crystal  space group  system  functional  remark  result  experimental value
C2H6Cl5TaTe  Cmc21  at 1 GPa  r²SCAN+D3(BJ)  without LO-TO splitting  ω_max(Γ) 3195 cm^-1  -
strontium pyroantimonate (Sr2Sb2O7)  C2/m, no. 12  -  r2SCAN  -  direction-averaged hole mass m_h (harmonic mean) 2.173 m_e  -
SnZrS2Se2  Cm, no. 8  (010)-plane biaxial strain: -1.5%  r2SCAN  -  theoretical minimum direct band gap 0.288 eV  -
AgAuAl intermetallic  Amm2, no. 38  -  r2SCAN  -  average DOS within approximately ±0.4 eV of the Fermi level 0.231 states/eV per atom; total-energy difference E − E(ordered Fmm2) 7.927 meV per atom  -
zinc sulphide (ZnS)  P3m1, no. 156  2 GPa  r²SCAN0  -  theoretical minimum direct band gap 4.424 eV  ZnS (sphalerite, F-43m) at ambient pressure: band gap = 3.7 eV (0 K)
PdNi4In intermetallic  P-6m2, no. 187  -  SevenNet-l3i5 (machine-learned potential)  -  atomic volume 13.3 Å³ per atom  -
Zr4NbC4 (zirconium niobium carbide)  I4/m, no. 87  -  PET-OMat-S (machine-learned potential)  -  c44 120.6 GPa; polycrystalline Poisson's ratio ν (Hill average) 0.204; polycrystalline longitudinal sound velocity 7.395 km/s; isotropic aggregate V_S 4.509 km/s; Debye temperature derived from elastic moduli 614.3 K  -
CrFe4Rh intermetallic  F-43m, no. 216  (001)-plane biaxial strain: +1.5%  LDA  doubtful  total magnetic moment per atom 0.85 μB per atom  -